Calculated properties

Compound; Space group; Functional; Result; measured
TaP; P-6m2; DFT-PBE; "lattice constant a 3.324 Å; lattice constant c 3.337 Å; density 11.02 g/cm³; mean distance to the nearest neighbour 2.543 Å; shortest distance between two atoms 2.543 Å"; TaP (NbAs type, I41md): density 10.9 g/cm³
Co3Cu2; C2/m; DFT-PBEsol; "lattice constant a 7.832 Å; lattice constant b 3.483 Å; lattice constant c 5.548 Å; density 9.374 g/cm³; mean distance to the nearest neighbour 2.432 Å; β of the conventional cell 134.7 °"; -